Relaxed structures from a DFT study of interstitial O near the interface of amorphous SiO2 on amorphous InGaZnO4 (model 2)

They can include metastable forms and reference structures, such as a clean host or a free molecule. Learned potentials proposed many of the starting structures, and made any amorphous part.

A periodic cell (Ga20In20O151Si35Zn20, charge -1, net moment 1 μB), relaxed in HSE06:
246
Lattice="11 0 0 0 11 0 0 0 26.7144" pbc="T T T"
In 8.217 5.521 0.006
Zn 9.379 1.156 0.057
O 3.487 8.987 0.055
In 10.947 8.993 0.128
O 7.17 3.699 0.532
Zn 10.887 3.63 0.626
O 5.181 1.948 0.661
O 6.684 6.795 0.731
Zn 5.975 0.175 0.759
O 6.787 9.377 0.94
Ga 2.636 10.499 1.045
O 9.946 10.583 1.041
Zn 2.64 7.543 1.174
Zn 3.404 2.17 1.529
O 9.805 7.846 1.464
O 9.67 2.431 1.698
O 3.945 6.249 1.692
O 1.489 9.244 1.774
O 4.335 10.799 1.775
O 8.926 5.267 2.002
O 1.918 0.985 2.062
O 0.827 4.532 2.099
Zn 10.819 0.815 2.312
Zn 10.786 6.411 2.309
In 8.511 9.234 2.297
In 7.979 3.339 2.559
In 5.711 6.611 2.601
O 1.56 6.938 2.938
O 3.523 3.313 3.05
In 2.793 5.235 3.12
O 6.683 2.003 3.445
O 7.451 7.605 3.455
Ga 4.642 10.229 3.475
O 8.956 10.803 3.541
Ga 1.685 8.659 3.591
O 6.744 5.037 3.659
Ga 8.477 5.956 3.737
In 0.109 3.625 3.787
O 3.57 8.766 3.778
O 6.416 10.149 3.845
O 0.265 1.643 4.114
Zn 4.907 2.437 4.101
Zn 2.057 0.904 4.153
Ga 7.434 0.62 4.432
O 9.168 3.984 4.351
O 4.432 6.237 4.423
O 10.085 6.595 4.364
O 3.965 0.63 4.496
O 1.006 10.063 4.594
Zn 10.197 0.155 5.051
O 1.561 4.652 5.089
Zn 6.891 8.633 5.14
Ga 5.754 5.151 5.328
Ga 3.713 7.699 5.449
O 1.78 7.802 5.574
O 8.69 1.305 5.661
O 4.611 3.66 5.664
O 5.029 8.988 6.014
Ga 2.793 3.641 6.131
In 0.272 6.344 6.065
O 8.286 9.535 6.141
O 6.634 6.711 6.17
O 6.202 0.963 6.292
O 2.382 1.832 6.258
In 9.027 3.229 6.363
O 7.083 4.22 6.414
Ga 1.13 9.498 6.441
In 4.353 0.043 6.513
O 0.025 10.986 6.88
O 3.944 6.678 7.046
O 9.574 5.31 7.083
Zn 7.896 0.366 7.275
Zn 6.174 2.694 7.275
Ga 7.759 5.782 7.324
O 2.709 9.919 7.286
Ga 0.917 1.496 7.38
O 10.873 3.004 7.367
Zn 5.538 7.727 7.514
O 10.891 8.348 7.457
Ga 9.075 8.825 7.583
O 2.806 4.112 7.904
O 8.072 2.268 8.136
O 1.057 6.103 8.173
Ga 2.953 5.942 8.37
O 8.244 7.38 8.358
O 4.429 0.613 8.607
Zn 10.927 4.534 8.552
O 8.397 10.105 8.804
Zn 3.342 2.499 8.868
O 5.422 3.073 9.017
O 1.65 1.464 9.076
O 7.193 5.258 9.078
O 5.425 8.714 9.093
Ga 0.657 7.816 9.217
In 3.558 9.704 9.175
O 2.565 7.743 9.567
Ga 8.624 2.698 9.804
O 4.152 5.744 9.826
Ga 8.712 6.187 9.825
Ga 5.656 4.66 9.918
Zn 9.848 10.575 10.03
O 9.509 4.391 10.129
O 0.501 9.566 10.057
O 9.967 1.507 10.214
O 10.326 7.081 10.252
In 7.067 8.982 10.271
In 5.316 1.354 10.394
Ga 0.705 1.979 10.534
O 3.718 2.617 10.856
O 1.063 3.764 10.936
O 7.379 2.16 11.107
Ga 3.672 7.067 11.142
O 3.481 10.535 11.072
O 7.867 7.146 11.18
O 6.113 10.641 11.29
O 8.733 9.741 11.537
Ga 2.771 3.876 11.69
O 5.934 4.748 11.751
In 1.566 10.082 11.752
Zn 10.592 4.668 11.907
O 5.263 7.843 11.907
O 0.934 1.075 12.115
In 9.651 7.944 12.244
O 2.992 5.653 12.26
O 2.68 8.236 12.301
In 7.647 0.405 12.424
Zn 6.935 3.389 12.675
In 6.673 6.427 12.763
In 4.388 9.624 12.752
O 10.752 6.295 12.853
Zn 1.448 7.014 13.183
O 0.287 9.048 13.307
O 6.215 1.821 13.495
O 2.658 3.386 13.466
O 10.356 3.435 13.631
O 8.089 4.707 13.575
O 8.143 7.579 13.831
O 2.43 10.458 13.815
O 8.944 0.654 13.898
In 0.986 2.099 13.883
O 5.59 10.462 14.175
In 3.484 5.068 14.274
O 5.29 6.198 14.428
Si 1.124 9.829 14.49
Si 9.194 4.066 14.597
Si 5.632 0.968 14.749
O 0.158 0.035 15.021
O 2.174 6.468 15.088
O 4.184 1.519 15.232
Si 9.522 10.933 15.18
Si 8.146 8.078 15.365
O 8.994 9.435 15.394
O 8.341 2.997 15.476
O 4.018 8.209 15.621
O 1.666 2.433 15.735
Si 5.296 7.221 15.715
O 9.885 4.988 15.765
O 6.581 8.154 15.801
O 1.426 8.875 15.754
O 6.61 1.12 16.048
Si 3.19 2.386 16.137
Si 2.515 7.735 16.052
O 3.904 3.958 16.165
O 9.184 0.737 16.532
Si 7.993 1.819 16.514
O 8.782 7.153 16.502
O 5.096 6.208 16.964
Si 9.414 5.803 17.083
Si 4.676 4.723 17.428
O 2.549 7.474 17.629
O 3.199 1.905 17.668
O 5.965 3.903 17.851
O 7.957 2.369 18.033
O 8.325 4.995 17.961
O 10.576 6.233 18.122
O 0.765 0.765 18.402
Si 7.426 3.796 18.544
O 3.661 4.784 18.651
Si 2.044 1.737 18.778
O 1.43 3.165 19.213
Si 2.618 7.869 19.194
O 9.861 9.79 19.25
O 3.028 9.407 19.438
Si 10.875 0.038 19.558
Si 10.865 6.549 19.692
O 1.187 7.462 19.802
O 2.898 1.03 19.966
O 3.722 7.001 19.978
O 7.358 3.847 20.148
Si 3.787 5.405 20.148
O 9.99 1.128 20.381
O 0.063 5.109 20.424
O 9.724 7.447 20.424
Si 2.575 10.545 20.511
Si 1.221 3.984 20.594
Si 9.314 9.004 20.605
O 0.981 10.433 20.583
O 5.178 5.066 20.805
O 2.573 4.783 20.989
O 7.727 9.079 20.955
Si 6.516 4.432 21.407
O 0.963 2.858 21.707
Si 9.473 0.587 21.83
O 9.866 9.968 21.842
O 7.857 0.554 21.932
O 3.181 10.371 21.967
O 7.302 5.609 22.148
O 5.682 10.012 22.227
Si 7.277 10.043 22.215
O 6.115 3.258 22.426
O 10.129 1.506 22.977
Si 4.409 10.665 22.959
O 4.692 1.224 23.193
Si 0.512 2.345 23.16
O 9.472 4.909 23.365
O 8.825 7.369 23.422
Si 8.175 5.882 23.482
Si 5.241 2.663 23.634
O 7.811 9.671 23.695
O 1.528 1.389 23.979
O 3.927 3.579 23.977
O 0.507 3.645 24.099
O 0.628 6.267 24.146
Si 10.671 4.973 24.425
Si 8.837 8.643 24.427
O 4.076 9.993 24.37
O 3.049 7.552 24.574
O 7.402 5.57 24.836
O 10.242 9.209 24.905
O 6.148 2.585 24.98
Si 1.836 6.64 25.16
Si 4.001 8.676 25.293
Si 3.384 3.923 25.466
O 5.54 8.19 25.465
Si 1.475 1.453 25.617
O 2.432 5.187 25.577
O 8.127 8.11 25.805
O 10.159 4.925 25.981
O 2.605 2.606 26.115
O 1.829 0.007 26.175
O 0.055 1.998 26.172
O 7.581 0.681 26.386
O 4.674 4.224 26.387
Si 5.862 3.117 26.503
O 1.233 7.306 26.492
Si 6.708 8.159 26.569

A periodic cell (Ga20In20O151Si35Zn20, charge -1, net moment 1 μB), relaxed in HSE06:
246
Lattice="11 0 0 0 11 0 0 0 26.7144" pbc="T T T"
O 7.231 1.301 0.106
In 0.003 9.044 0.105
O 3.519 9.021 0.068
Zn 9.159 1.196 0.181
O 4.925 1.92 0.54
Zn 10.864 3.597 0.616
O 7.162 3.751 0.588
O 6.686 6.799 0.703
Zn 5.997 0.099 0.915
O 6.855 9.37 0.921
O 9.881 10.6 1.007
Ga 2.65 10.512 1.057
Zn 2.668 7.561 1.195
O 9.872 7.876 1.441
Zn 3.199 2.297 1.512
O 3.957 6.242 1.687
O 9.688 2.463 1.791
O 1.506 9.25 1.784
O 4.354 10.804 1.813
O 8.951 5.307 1.999
O 1.888 0.969 2.071
O 0.853 4.507 2.067
Zn 10.802 6.394 2.248
Zn 10.779 0.79 2.32
In 8.564 9.223 2.285
In 7.961 3.378 2.578
In 5.731 6.598 2.578
O 1.555 6.931 2.936
O 3.49 3.322 3.067
In 2.795 5.253 3.137
O 6.661 2.006 3.423
O 7.461 7.617 3.435
Ga 4.633 10.218 3.525
O 8.969 10.807 3.534
Ga 1.666 8.648 3.601
In 0.09 3.604 3.739
O 6.76 5.05 3.658
Ga 8.501 5.982 3.737
O 3.556 8.758 3.772
O 6.42 10.163 3.829
O 0.26 1.636 4.133
Zn 4.886 2.432 4.088
Zn 2.039 0.891 4.171
Ga 7.436 0.634 4.411
O 9.174 4.02 4.359
O 4.438 6.243 4.416
O 10.091 6.645 4.369
O 3.947 0.631 4.507
O 0.994 10.056 4.6
Zn 10.185 0.156 5.067
O 1.548 4.647 5.078
Zn 6.905 8.641 5.122
Ga 5.755 5.158 5.322
Ga 3.714 7.702 5.446
O 8.676 1.323 5.646
O 4.605 3.666 5.648
O 1.782 7.8 5.574
O 5.029 9.005 5.99
Ga 2.786 3.645 6.121
In 0.273 6.333 6.052
O 8.29 9.55 6.131
O 6.64 6.726 6.157
O 6.192 0.972 6.292
O 2.386 1.834 6.272
In 9.03 3.244 6.361
O 7.078 4.231 6.41
Ga 1.124 9.497 6.445
In 4.341 0.062 6.526
O 0.022 10.991 6.886
O 3.953 6.689 7.043
O 9.57 5.317 7.089
Zn 7.885 0.377 7.265
Zn 6.172 2.704 7.269
Ga 7.756 5.794 7.318
O 2.706 9.917 7.286
Ga 0.913 1.502 7.383
O 10.87 3.009 7.374
Zn 5.546 7.748 7.497
O 10.888 8.355 7.457
Ga 9.074 8.835 7.577
O 2.809 4.121 7.893
O 8.071 2.277 8.127
O 1.059 6.108 8.164
Ga 2.955 5.949 8.36
O 8.237 7.393 8.353
O 4.421 0.618 8.611
Zn 10.928 4.543 8.554
O 8.393 10.116 8.795
Zn 3.338 2.508 8.862
O 5.42 3.078 9.012
O 1.648 1.469 9.078
O 7.189 5.268 9.07
O 5.426 8.727 9.08
Ga 0.655 7.819 9.211
In 3.555 9.705 9.175
O 2.564 7.747 9.562
Ga 8.62 2.704 9.797
O 4.149 5.749 9.82
Ga 8.708 6.193 9.817
Ga 5.653 4.666 9.911
Zn 9.848 10.58 10.02
O 9.502 4.396 10.126
O 0.499 9.569 10.054
O 9.962 1.512 10.211
O 10.324 7.082 10.244
In 7.068 8.989 10.261
In 5.311 1.359 10.394
Ga 0.699 1.986 10.531
O 3.715 2.624 10.851
O 1.058 3.772 10.928
O 7.374 2.165 11.099
Ga 3.67 7.07 11.136
O 3.481 10.542 11.068
O 7.865 7.152 11.173
O 6.112 10.644 11.287
O 8.733 9.746 11.527
Ga 2.765 3.882 11.683
O 5.93 4.752 11.745
In 1.565 10.088 11.746
Zn 10.585 4.674 11.9
O 5.262 7.845 11.899
O 0.93 1.081 12.11
In 9.65 7.95 12.236
O 2.989 5.657 12.253
O 2.68 8.241 12.294
In 7.651 0.412 12.411
Zn 6.928 3.391 12.669
In 4.389 9.627 12.744
O 10.75 6.301 12.846
In 6.673 6.431 12.755
Zn 1.446 7.019 13.173
O 0.287 9.052 13.301
O 6.209 1.82 13.486
O 2.654 3.39 13.46
O 10.355 3.442 13.621
O 8.087 4.713 13.56
O 8.144 7.58 13.824
O 2.431 10.464 13.806
O 8.953 0.666 13.88
In 0.982 2.104 13.877
O 5.58 10.461 14.176
In 3.483 5.071 14.266
O 5.292 6.197 14.422
Si 1.126 9.833 14.482
Si 9.189 4.07 14.585
Si 5.627 0.97 14.743
O 0.159 0.038 15.013
O 2.173 6.473 15.073
O 4.182 1.526 15.232
Si 9.523 10.942 15.165
Si 8.153 8.082 15.357
O 8.985 9.448 15.375
O 8.332 2.998 15.454
O 4.023 8.206 15.618
O 1.659 2.432 15.729
Si 5.3 7.216 15.713
O 1.432 8.881 15.746
O 9.877 4.987 15.758
O 6.59 8.142 15.804
O 6.61 1.119 16.038
Si 2.517 7.737 16.04
Si 3.182 2.391 16.133
O 3.888 3.966 16.16
O 9.186 0.745 16.516
Si 7.992 1.823 16.497
O 8.817 7.173 16.493
O 5.099 6.203 16.96
Si 9.406 5.804 17.076
Si 4.666 4.723 17.424
O 2.541 7.463 17.614
O 3.191 1.917 17.666
O 5.944 3.883 17.841
O 8.283 5.013 17.923
O 7.962 2.379 18.012
O 10.561 6.195 18.137
O 0.766 0.769 18.405
Si 7.413 3.799 18.52
O 3.656 4.797 18.651
Si 2.046 1.74 18.784
O 1.436 3.164 19.239
Si 2.6 7.876 19.174
O 9.867 9.782 19.251
O 3.006 9.417 19.401
Si 10.874 0.039 19.558
Si 10.864 6.539 19.698
O 1.169 7.477 19.78
O 2.907 1.03 19.962
O 3.696 7.018 19.976
O 7.361 3.846 20.122
Si 3.798 5.426 20.143
O 9.975 1.128 20.367
O 9.722 7.438 20.427
O 0.097 5.116 20.451
Si 2.575 10.543 20.496
Si 1.249 3.983 20.623
Si 9.318 8.997 20.607
O 0.981 10.448 20.59
O 5.223 5.147 20.761
O 2.615 4.769 21.005
O 7.733 9.061 20.966
Si 6.524 4.449 21.376
O 0.985 2.862 21.743
Si 9.453 0.591 21.815
O 9.864 9.976 21.836
O 7.837 0.541 21.921
O 3.201 10.339 21.939
O 7.36 5.581 22.129
Si 7.285 10.023 22.228
O 5.694 9.949 22.267
O 6.047 3.279 22.36
Si 4.412 10.64 22.949
O 10.094 1.526 22.956
O 4.715 1.198 23.145
Si 0.496 2.322 23.175
O 9.545 4.934 23.36
O 8.853 7.379 23.388
Si 8.226 5.88 23.46
Si 5.264 2.635 23.603
O 7.851 9.688 23.71
O 1.456 1.319 24.008
O 3.933 3.488 24.033
O 0.512 3.594 24.152
O 0.752 6.181 24.198
Si 8.879 8.635 24.413
O 4.037 10.001 24.367
Si 10.716 4.951 24.452
O 3.118 7.517 24.619
O 7.442 5.572 24.805
O 6.261 2.556 24.861
O 10.288 9.19 24.885
Si 1.942 6.57 25.226
Si 4.025 8.692 25.304
Si 3.432 3.783 25.54
O 5.58 8.252 25.454
Si 1.345 1.394 25.643
O 2.619 5.152 25.67
O 8.166 8.094 25.787
O 10.166 4.916 25.993
O 10.921 1.936 26.189
O 2.474 2.56 26.153
O 1.711 10.948 26.221
Si 6.223 2.668 26.5
O 4.751 3.846 26.498
O 1.288 7.276 26.515
Si 6.75 8.163 26.549
In 8.201 5.501 26.706

A periodic cell (Ga20In20O151Si35Zn20, charge -2), relaxed in HSE06:
246
Lattice="11 0 0 0 11 0 0 0 26.7144" pbc="T T T"
O 3.467 8.991 0.012
Zn 9.188 1.236 0.14
O 7.327 1.415 0.119
In 0.018 9.075 0.094
Zn 10.9 3.66 0.582
O 7.099 3.812 0.645
O 5.017 1.811 0.669
O 6.678 6.848 0.706
Zn 6.024 0.174 0.909
O 6.889 9.427 0.892
O 9.931 10.651 0.996
Ga 2.7 10.509 1.052
Zn 2.648 7.559 1.171
O 9.88 7.917 1.433
Zn 3.348 2.308 1.463
O 3.932 6.258 1.707
O 1.517 9.267 1.776
O 4.376 10.595 1.824
O 9.784 2.539 1.853
O 8.951 5.331 1.993
O 1.966 0.998 2.054
O 0.864 4.561 2.05
Zn 10.906 0.829 2.226
Zn 10.78 6.423 2.25
In 8.561 9.25 2.266
In 7.952 3.36 2.538
In 5.719 6.592 2.57
O 1.532 6.946 2.955
O 3.466 3.315 3.086
In 2.768 5.249 3.135
O 7.445 7.619 3.429
O 6.682 2.024 3.477
Ga 4.635 10.183 3.545
O 8.951 10.796 3.542
In 0.035 3.568 3.639
Ga 1.664 8.663 3.586
O 6.747 5.051 3.659
Ga 8.483 5.98 3.728
O 3.532 8.747 3.848
O 6.413 10.154 3.889
Zn 2.083 0.917 4.125
O 0.299 1.624 4.112
Zn 4.89 2.439 4.073
Ga 7.446 0.623 4.415
O 9.162 4.023 4.357
O 4.425 6.232 4.436
O 10.057 6.662 4.38
O 3.963 0.628 4.509
O 0.993 10.045 4.606
Zn 10.215 0.165 5.02
O 1.525 4.628 5.076
Zn 6.905 8.625 5.127
Ga 5.75 5.151 5.319
Ga 3.696 7.686 5.472
O 1.763 7.777 5.625
O 8.692 1.305 5.654
O 4.608 3.655 5.665
In 0.276 6.294 6.018
O 5.019 8.993 6.031
Ga 2.779 3.635 6.105
O 6.638 6.719 6.17
O 8.267 9.537 6.165
O 6.189 0.965 6.329
O 2.404 1.822 6.301
In 9.03 3.233 6.344
O 7.08 4.227 6.415
Ga 1.116 9.481 6.447
In 4.336 0.054 6.523
O 0.013 10.981 6.878
O 9.573 5.309 7.097
O 3.953 6.678 7.072
Zn 7.887 0.363 7.26
Zn 6.162 2.703 7.262
Ga 7.757 5.784 7.319
O 2.692 9.922 7.3
Ga 0.909 1.485 7.377
O 10.857 2.987 7.39
Zn 5.548 7.741 7.511
O 10.883 8.361 7.497
Ga 9.076 8.827 7.59
O 2.797 4.101 7.89
O 8.07 2.271 8.13
O 1.057 6.1 8.19
Ga 2.945 5.92 8.364
O 8.236 7.384 8.37
Zn 10.923 4.536 8.537
O 4.413 0.607 8.625
Zn 3.329 2.482 8.846
O 8.392 10.108 8.817
O 5.418 3.07 9.016
O 1.633 1.45 9.085
O 7.182 5.262 9.08
O 5.418 8.701 9.112
Ga 0.65 7.806 9.218
In 3.552 9.695 9.175
O 2.56 7.75 9.591
Ga 8.619 2.7 9.793
O 4.127 5.725 9.838
Ga 8.705 6.185 9.822
Ga 5.645 4.658 9.912
Zn 9.852 10.576 10.024
O 9.498 4.391 10.135
O 0.487 9.553 10.085
O 9.949 1.506 10.244
O 10.324 7.067 10.266
In 7.077 8.988 10.256
In 5.31 1.353 10.389
Ga 0.693 1.978 10.534
O 3.706 2.609 10.848
O 1.056 3.759 10.947
O 7.371 2.163 11.103
Ga 3.658 7.069 11.138
O 3.481 10.529 11.077
O 7.862 7.148 11.181
O 6.114 10.639 11.298
O 8.735 9.741 11.542
Ga 2.77 3.877 11.678
O 5.918 4.744 11.752
In 1.568 10.079 11.758
Zn 10.582 4.678 11.893
O 5.25 7.829 11.918
O 0.928 1.071 12.116
In 9.651 7.943 12.236
O 2.974 5.654 12.258
O 2.678 8.236 12.32
In 7.666 0.416 12.401
Zn 6.922 3.384 12.669
In 4.397 9.622 12.743
In 6.668 6.424 12.754
O 10.741 6.291 12.866
Zn 1.438 7.011 13.177
O 0.28 9.044 13.318
O 6.213 1.81 13.494
O 2.67 3.379 13.459
O 10.354 3.434 13.628
O 8.081 4.702 13.568
O 8.139 7.571 13.831
O 2.422 10.466 13.822
O 8.946 0.661 13.893
In 0.989 2.103 13.87
O 5.568 10.451 14.194
In 3.486 5.067 14.26
O 5.294 6.186 14.433
Si 1.121 9.827 14.493
Si 9.188 4.062 14.587
Si 5.625 0.962 14.747
O 0.153 0.027 15.031
O 2.17 6.46 15.077
O 4.181 1.525 15.235
Si 9.518 10.935 15.175
Si 8.147 8.074 15.361
O 8.976 9.442 15.386
O 8.332 2.993 15.464
O 4.02 8.194 15.626
O 1.657 2.435 15.726
Si 5.298 7.207 15.72
O 9.874 4.981 15.761
O 6.585 8.137 15.813
O 1.431 8.871 15.756
O 6.604 1.116 16.047
Si 2.513 7.723 16.043
Si 3.181 2.391 16.131
O 3.889 3.964 16.161
O 9.178 0.737 16.527
Si 7.987 1.818 16.506
O 8.809 7.165 16.499
O 5.102 6.197 16.971
Si 9.403 5.798 17.078
Si 4.665 4.715 17.429
O 2.537 7.436 17.615
O 3.185 1.917 17.663
O 5.944 3.877 17.846
O 8.283 5.005 17.929
O 7.958 2.373 18.021
O 10.562 6.193 18.134
O 0.759 0.767 18.391
Si 7.411 3.794 18.532
O 3.651 4.784 18.652
Si 2.038 1.735 18.779
O 1.429 3.156 19.24
Si 2.605 7.857 19.172
O 9.853 9.783 19.238
O 3.012 9.4 19.38
Si 10.871 0.031 19.546
Si 10.861 6.533 19.697
O 1.175 7.459 19.783
O 2.9 1.014 19.949
O 3.706 7.004 19.972
O 7.36 3.844 20.131
Si 3.793 5.41 20.148
O 9.993 1.127 20.365
O 0.081 5.105 20.444
O 9.722 7.44 20.416
Si 2.575 10.523 20.478
Si 1.236 3.975 20.625
Si 9.314 8.998 20.601
O 0.981 10.417 20.557
O 5.208 5.108 20.769
O 2.595 4.773 20.999
O 7.731 9.067 20.958
Si 6.524 4.441 21.395
O 0.978 2.857 21.743
Si 9.464 0.589 21.813
O 9.873 9.973 21.823
O 7.849 0.548 21.895
O 3.197 10.312 21.917
O 7.345 5.609 22.11
O 5.692 9.972 22.241
Si 7.282 10.038 22.218
O 6.087 3.273 22.39
Si 4.403 10.656 22.926
O 10.108 1.511 22.958
O 4.673 1.22 23.076
Si 0.499 2.328 23.188
O 9.528 4.959 23.333
Si 8.211 5.905 23.446
O 8.843 7.404 23.369
Si 5.242 2.634 23.612
O 7.85 9.707 23.696
O 1.475 1.349 24.019
O 3.917 3.518 23.978
O 0.476 3.612 24.14
O 0.729 6.205 24.167
O 4.038 10.008 24.338
Si 10.693 4.977 24.434
Si 8.874 8.653 24.407
O 3.111 7.524 24.562
O 7.428 5.593 24.785
O 6.191 2.475 24.889
O 10.282 9.211 24.873
Si 1.931 6.588 25.19
Si 4.017 8.691 25.268
O 5.578 8.279 25.442
Si 3.507 3.857 25.519
O 2.59 5.173 25.633
Si 1.418 1.448 25.662
O 8.159 8.105 25.77
O 10.135 4.946 25.971
O 2.546 2.607 26.132
O 10.989 1.979 26.221
O 1.763 10.991 26.224
O 4.829 3.975 26.382
Si 6.105 2.727 26.545
O 1.273 7.295 26.479
Si 6.747 8.207 26.544
In 8.148 5.5 26.702

A periodic cell (Ga20In20O151Si35Zn20, charge -2), relaxed in HSE06:
246
Lattice="11 0 0 0 11 0 0 0 26.7144" pbc="T T T"
In 8.221 5.63 0.018
O 3.497 8.978 0.04
Zn 9.391 1.105 0.135
In 10.986 8.974 0.12
O 6.98 3.967 0.536
Zn 10.953 3.677 0.556
O 7.67 1.437 0.719
O 5.056 2.026 0.652
O 6.67 6.903 0.72
O 6.867 9.496 0.864
Zn 6.13 0.369 1.02
Ga 2.714 10.504 1.034
O 10.035 10.541 1.059
Zn 2.653 7.528 1.176
O 9.787 7.786 1.385
Zn 3.368 2.234 1.565
O 3.933 6.226 1.714
O 1.543 9.249 1.761
O 4.41 10.769 1.789
O 9.996 2.514 1.879
O 8.93 5.15 1.954
O 1.976 0.965 2.076
O 0.894 4.581 2.054
In 7.966 3.027 2.2
Zn 10.942 0.741 2.32
Zn 10.769 6.404 2.327
In 8.516 9.187 2.278
In 5.725 6.56 2.586
O 1.543 6.96 2.953
O 3.487 3.301 3.137
In 2.762 5.237 3.158
O 7.471 7.547 3.425
O 6.695 1.987 3.48
Ga 4.659 10.21 3.495
O 8.986 10.748 3.537
In 0.008 3.532 3.598
Ga 1.701 8.674 3.579
O 6.684 5.011 3.672
Ga 8.464 5.744 3.709
O 3.57 8.764 3.806
O 6.436 10.117 3.857
Zn 4.94 2.453 4.12
Zn 2.107 0.931 4.199
O 0.321 1.61 4.174
O 9.14 3.941 4.342
O 10.047 6.534 4.314
Ga 7.474 0.585 4.402
O 3.995 0.62 4.515
O 4.399 6.226 4.451
O 1.014 10.039 4.609
Zn 10.224 0.137 5.044
O 1.539 4.622 5.077
Zn 6.923 8.565 5.105
Ga 5.746 5.147 5.328
Ga 3.705 7.686 5.468
O 1.77 7.77 5.605
O 8.696 1.258 5.662
O 4.617 3.649 5.706
In 0.282 6.267 5.978
O 5.034 8.974 6.021
Ga 2.781 3.629 6.11
O 8.269 9.5 6.15
O 6.628 6.703 6.189
O 6.195 0.954 6.338
O 2.407 1.813 6.3
In 9.027 3.205 6.322
O 7.092 4.216 6.423
In 4.361 0.019 6.524
Ga 1.128 9.464 6.451
O 0.029 10.96 6.893
O 9.585 5.307 7.074
O 3.942 6.686 7.083
Zn 7.881 0.345 7.265
Zn 6.164 2.698 7.267
Ga 7.765 5.768 7.32
O 2.709 9.899 7.296
Ga 0.91 1.479 7.377
O 10.846 2.971 7.39
Zn 5.546 7.732 7.517
O 10.89 8.345 7.489
Ga 9.081 8.807 7.581
O 2.789 4.088 7.897
O 8.073 2.257 8.129
O 1.061 6.095 8.192
Ga 2.945 5.907 8.367
O 8.247 7.368 8.371
Zn 10.919 4.535 8.512
O 4.414 0.597 8.628
Zn 3.332 2.471 8.849
O 8.399 10.094 8.807
O 5.419 3.063 9.024
O 1.633 1.445 9.086
O 7.188 5.251 9.087
O 5.424 8.702 9.112
Ga 0.653 7.793 9.215
In 3.553 9.688 9.181
O 2.562 7.747 9.604
Ga 8.626 2.697 9.786
O 4.127 5.715 9.844
Ga 8.71 6.179 9.827
Ga 5.648 4.652 9.916
Zn 9.863 10.57 10.007
O 9.507 4.386 10.131
O 0.496 9.545 10.082
O 9.951 1.499 10.247
O 10.329 7.063 10.273
In 7.083 8.986 10.254
In 5.312 1.345 10.391
Ga 0.695 1.973 10.537
O 3.707 2.598 10.855
O 1.06 3.749 10.965
O 7.38 2.165 11.103
Ga 3.654 7.065 11.142
O 3.483 10.523 11.084
O 7.865 7.145 11.183
O 6.123 10.636 11.299
O 8.744 9.74 11.534
Ga 2.778 3.871 11.684
O 5.919 4.742 11.759
In 1.568 10.073 11.762
Zn 10.589 4.679 11.892
O 5.248 7.825 11.918
O 0.926 1.064 12.12
In 9.653 7.941 12.236
O 2.971 5.651 12.263
O 2.679 8.233 12.333
In 7.684 0.42 12.388
Zn 6.928 3.382 12.669
In 4.399 9.618 12.747
In 6.667 6.425 12.755
O 10.739 6.287 12.874
Zn 1.435 7.011 13.185
O 0.276 9.043 13.324
O 6.226 1.804 13.492
O 2.679 3.378 13.468
O 10.354 3.427 13.636
O 8.081 4.698 13.582
O 8.135 7.578 13.832
O 2.416 10.468 13.83
O 8.93 0.646 13.912
In 0.994 2.102 13.871
O 5.564 10.448 14.2
In 3.485 5.074 14.263
O 5.291 6.195 14.436
Si 1.115 9.828 14.499
Si 9.191 4.059 14.596
Si 5.631 0.961 14.744
O 0.147 0.027 15.042
O 2.169 6.458 15.095
O 4.187 1.532 15.222
Si 9.514 10.927 15.191
Si 8.138 8.074 15.364
O 8.987 9.428 15.411
O 8.341 2.994 15.486
O 4.011 8.202 15.631
O 1.663 2.438 15.728
Si 5.292 7.219 15.72
O 9.883 4.981 15.766
O 6.575 8.155 15.809
O 1.422 8.87 15.763
O 6.601 1.12 16.052
Si 3.19 2.394 16.122
Si 2.508 7.727 16.054
O 3.903 3.965 16.163
O 9.171 0.729 16.544
Si 7.984 1.815 16.518
O 8.768 7.142 16.502
O 5.099 6.21 16.973
Si 9.409 5.797 17.08
Si 4.673 4.724 17.428
O 2.541 7.457 17.631
O 3.197 1.907 17.653
O 5.96 3.904 17.857
O 7.944 2.365 18.039
O 8.326 4.987 17.964
O 10.572 6.235 18.116
O 0.761 0.762 18.382
Si 7.421 3.794 18.55
O 3.654 4.785 18.649
Si 2.038 1.737 18.757
O 1.423 3.165 19.194
Si 2.611 7.863 19.191
O 9.857 9.784 19.236
O 3.021 9.403 19.419
Si 10.87 0.036 19.539
Si 10.859 6.547 19.687
O 1.181 7.46 19.802
O 2.894 1.03 19.942
O 3.713 6.998 19.982
Si 3.779 5.4 20.148
O 7.356 3.853 20.153
O 9.98 1.132 20.347
O 0.057 5.104 20.411
O 9.721 7.448 20.416
Si 2.572 10.546 20.489
Si 1.212 3.974 20.582
Si 9.31 9.005 20.598
O 0.978 10.435 20.563
O 5.171 5.06 20.801
O 2.562 4.776 20.98
O 7.725 9.072 20.955
Si 6.515 4.446 21.414
O 0.95 2.84 21.683
Si 9.45 0.603 21.797
O 9.861 9.988 21.82
O 7.832 0.559 21.879
O 3.192 10.372 21.936
O 7.292 5.641 22.132
O 5.683 9.973 22.24
Si 7.275 10.047 22.209
O 6.125 3.278 22.439
O 10.086 1.534 22.942
Si 4.409 10.664 22.944
O 4.73 1.216 23.141
Si 0.483 2.349 23.144
O 9.48 4.961 23.315
O 8.818 7.424 23.369
Si 8.181 5.928 23.459
Si 5.234 2.66 23.63
O 7.844 9.739 23.693
O 3.879 3.533 23.916
O 1.477 1.371 23.957
O 0.489 3.667 24.053
O 0.616 6.314 24.102
Si 10.671 5.007 24.389
Si 8.857 8.673 24.408
O 4.03 10.02 24.352
O 3.07 7.563 24.545
O 7.436 5.623 24.821
O 10.265 9.224 24.889
O 6.116 2.583 24.985
Si 1.839 6.662 25.113
Si 4.009 8.699 25.276
Si 3.329 3.914 25.4
O 5.564 8.268 25.419
O 2.385 5.185 25.48
Si 1.434 1.441 25.602
O 8.132 8.135 25.767
O 10.162 4.949 25.941
O 10.996 1.975 26.128
O 2.519 2.635 26.07
O 1.842 0.021 26.184
O 4.609 4.256 26.291
Si 5.806 3.158 26.5
O 1.263 7.311 26.462
Si 6.717 8.255 26.548
